First-principles data

With r²SCAN, we obtain for Cs2TcO3F3 in P6_3mc a theoretical least direct gap of 3.48 eV. Calculations on NbS2Cl2 in C2/m with HSE06 yield a theoretical least direct gap of 2.43 eV and a theoretical band gap with spin-orbit coupling of 2.42 eV. Experiment gives NbS2Cl2 (C2/m) a band gap of 1.89 eV (single crystal, 298 K, indirect, optical absorption). With r2SCAN+U, we obtain for LiFeO2 in Pnma a theoretical least direct gap of 2.02 eV. Calculations on Ag2CrO4 in Pnma with HSE06 yield a theoretical least direct gap of 2.97 eV, a density of 5.44 g/cm³ and an energy above competing phases of 16 meV/atom. In experiments on Ag2CrO4 (Pnma), the density is 5.625 g/cm³ (orthorhombic). Calculations on W2MoS6 in Cmcm with r2SCAN+D4 yield a theoretical least direct gap of 1.14 eV. With HSE06, we obtain for brannerite-type MgV2O6 a theoretical least direct gap of 4.17 eV. Calculations on Au2In2SeF6 in Fd-3m with HSE06 yield a theoretical least direct gap of 1.79 eV and a theoretical band gap with spin-orbit coupling of 1.56 eV. With HSE06, we obtain for NiHfF7 in P2_12_12_1 a theoretical least direct gap of 3.17 eV and a theoretical band gap with spin-orbit coupling of 3.17 eV.